Formula  Symmetry  Functional  Result
monoclinic PbTl9Au19PdSb4P16  Pm  r2SCAN  magnetic moment per atom 0.0 μB per atom
β-TaLi3O4  -  r2SCAN  energy of the self-trapped electron level below the conduction band edge 2.45 eV; energy gain on self-trapping of an excess electron 1.01 eV
orthorhombic Co2P  -  r2SCAN  shear modulus G 87 GPa; Young's modulus of elasticity 228 GPa
triclinic ordered MgBe3Te1.5Se2.5  P1  r2SCAN+rVV10  shear modulus G 35 GPa; Young's modulus of elasticity 89 GPa